DFT results

Ag(111) slab, initially bare, with N surface coverage of 4.6 atoms per square nanometre, reaction NH3(g) → N(surface) + 3/2 H2(g), 0.86 nm² surface cell
functional: rev-vdW-DF2//r2SCAN+rVV10
remark: r2SCAN+rVV10 missed its lab check; a rebuilt layer, which a real surface needn't reach
mean energy of reaction for building up this coverage from zero: 3.50 eV

α-cristobalite SiO$_{2}$(101) with 4.9 single Si-OH groups per nm², reaction O-TaCl4* + AlHMe2 → O-TaHCl3* + AlMe2Cl (ligand swap with a co-reactant; following O-H* + TaCl5 → O-TaCl4* + HCl; the grafted Ta is bonded to one O and one OH of the surface), 1.63 nm² surface cell
functional: ωB97M-V//r2SCAN+rVV10
remark: not checked against measurements; the saddle may be that of another motion
energy barrier measured from the adsorbed state: 0.57 eV
transition state energy with respect to the isolated reactants: -0.71 eV
reverse barrier from the adsorbed products: 0.92 eV
overall energy barrier including desorption (largest rise from any state to a later one): 1.18 eV